First-principles data

[rev-vdW-DF2] SiBrCl2* → SiCl2* + Br* on the Si-terminated (10-11) surface of hexagonal MoSi2 (remark: this method missed its lab check; the surface itself rearranges): forward barrier Ea,fwd, referenced to the adsorbed reactant = 0.10 eV
[CCSD(T)//ωB97X-D3(BJ)] gas-phase dissociation iPrNH2 → CH3CH(CH2)NH2 + H, parent molecule: isopropylamine (remark: not checked against measurements): bond dissociation energy D_0 = 4.34 eV
[LAK + Landauer transport] (43-74) boundary between twin-related grains of close-packed hexagonal Ru (remark: the same calculation in r2SCAN missed its lab check; a lower structure may exist): area-specific resistance = 0.562 fΩ m², mean electron reflection probability = 47.2 %, ballistic Landauer conductance per unit area = 0.8385 ×10¹⁵ S/m²
[ωB97X-D3(BJ)] gaseous CrOBr3, name: tribromooxochromium: zero-point vibrational energy = 0.181 eV, lowest harmonic vibrational frequency = 47 1/cm, maximum harmonic wavenumber ν̃_max = 1184 1/cm